DFT results

Q: What does PBE0 give for HfSe$_{4}$Sn (No. 164)?
A: The calculated smallest direct gap is 2.465 eV.